Computed values

* In-Ga-Zn oxide (amorphous, 2:1:1 metal atomic ratio), Ga atom (bonded to 4 O; 3.51 Å from the defect) at interstitial H (charge +1; as a hydroxyl; nearest metals Zn at 2.5 Å, In at 2.7 Å, In at 2.8 Å, In at 3.2 Å and In at 3.2 Å): DFT-r2SCAN (remark: not checked against measurements; a learned potential made the glass; without the cell's charged background, about 0.2 eV higher per unit of positive charge; with the core hole its sign may differ) Ga 1s binding energy shift in the initial-state approximation, relative to the Ga mean in the pristine film -0.07 eV, defect-induced initial-state shift in the Ga 1s binding energy of the same atom 0.07 eV
* In-Ga-Zn oxide (amorphous, 1:3:2 metal atomic ratio), Ga atom (bonded to 4 O; 3.50 Å from the defect) at interstitial H (charge -1; as H on metal; nearest metals Zn at 1.6 Å, Ga at 1.8 Å, Zn at 2.8 Å, Zn at 2.9 Å and Ga at 2.9 Å): DFT-r2SCAN (remark: not checked against measurements; a learned potential made the glass; usually not the lowest form at this charge; without the cell's charged background, about 0.2 eV higher per unit of positive charge; with the core hole its sign may differ) Ga 1s binding energy shift in the initial-state approximation, relative to the Ga mean in the pristine film 0.11 eV, defect-induced initial-state shift in the Ga 1s binding energy of the same atom -0.10 eV
* amorphous InGaZnO4 generated with a cooling rate of 270 K/ps, Ga atom (bonded to 4 O; 3.02 Å from the defect) at interstitial H (charge +1; as a hydroxyl; nearest metals Zn at 2.5 Å, In at 2.8 Å, In at 2.8 Å, Ga at 3.0 Å and In at 3.1 Å): DFT-r2SCAN (remark: not checked against measurements; a learned potential made the glass; without the cell's charged background, about 0.2 eV higher per unit of positive charge; with the core hole its sign may differ) Ga 1s binding energy shift in the initial-state approximation, relative to the Ga mean in the pristine film 0.07 eV, defect-induced initial-state shift in the Ga 1s binding energy of the same atom 0.07 eV
* glassy Ga2O3, Ga atom (bonded to 5 O; 3.59 Å from the defect) at an O vacancy holding one H (charge -1; as H on metal; the missing O was bonded to 3 Ga; nearest metals Ga at 1.6 Å, Ga at 1.9 Å, Ga at 2.4 Å, Ga at 3.2 Å and Ga at 3.5 Å): DFT-r2SCAN (remark: not checked against measurements; a learned potential made the glass; metals trap two of the electrons, and in HSE06 such forms are almost never as stable as charge +1; without the cell's charged background, about 0.2 eV higher per unit of positive charge; with the core hole its sign may differ) Ga 1s binding energy shift in the initial-state approximation, relative to the Ga mean in the pristine film -0.39 eV, defect-induced initial-state shift in the Ga 1s binding energy of the same atom -0.19 eV
* amorphous In-Ga-O with In:Ga = 3:1, Ga atom (bonded to 5 O; 3.52 Å from the defect) at an O vacancy holding one H (charge +1; as H on metal; the missing O was bonded to 3 In and 1 Ga; nearest metals In at 2.0 Å, In at 2.2 Å, In at 2.3 Å, Ga at 2.9 Å and In at 3.7 Å): DFT-r2SCAN (remark: not checked against measurements; a learned potential made the glass; without the cell's charged background, about 0.2 eV higher per unit of positive charge; with the core hole its sign may differ) Ga 1s binding energy shift in the initial-state approximation, relative to the Ga mean in the pristine film 0.07 eV, defect-induced initial-state shift in the Ga 1s binding energy of the same atom 0.07 eV
* amorphous In-Ga oxide (In:Ga = 1:1), Ga atom (bonded to 5 O; 3.80 Å from the defect) at interstitial H (charge -1; as H on metal; nearest metals In at 1.8 Å, Ga at 2.1 Å, In at 2.3 Å, Ga at 3.3 Å and In at 3.4 Å): DFT-r2SCAN (remark: not checked against measurements; a learned potential made the glass; usually not the lowest form at this charge; without the cell's charged background, about 0.2 eV higher per unit of positive charge; with the core hole its sign may differ) Ga 1s binding energy shift in the initial-state approximation, relative to the Ga mean in the pristine film -0.23 eV, defect-induced initial-state shift in the Ga 1s binding energy of the same atom -0.04 eV
* In-Ga-Zn oxide (amorphous, 3:2:1 metal atomic ratio), Ga atom (bonded to 4 O; 3.84 Å from the defect) at an O vacancy (charge +2; the missing O was bonded to 4 In; nearest metals In at 2.4 Å, In at 2.6 Å, In at 2.6 Å, In at 2.7 Å and Ga at 3.8 Å): DFT-r2SCAN (remark: not checked against measurements; a learned potential made the glass; without the cell's charged background, about 0.2 eV higher per unit of positive charge; with the core hole its sign may differ) Ga 1s binding energy shift in the initial-state approximation, relative to the Ga mean in the pristine film -0.15 eV, defect-induced initial-state shift in the Ga 1s binding energy of the same atom 0.02 eV
* In-Ga-Zn oxide (amorphous, 2:1:2 metal atomic ratio), Ga atom (bonded to 4 O; to 5 O without the defect; 2.97 Å from the defect) at interstitial H (charge -1; as H on metal; nearest metals Zn at 1.8 Å, In at 1.8 Å, Zn at 3.0 Å, Ga at 3.0 Å and In at 3.0 Å): DFT-r2SCAN (remark: not checked against measurements; a learned potential made the glass; usually not the lowest form at this charge; includes a lasting rearrangement of the glass; without the cell's charged background, about 0.2 eV higher per unit of positive charge; with the core hole its sign may differ) Ga 1s binding energy shift in the initial-state approximation, relative to the Ga mean in the pristine film 0.26 eV, defect-induced initial-state shift in the Ga 1s binding energy of the same atom 0.16 eV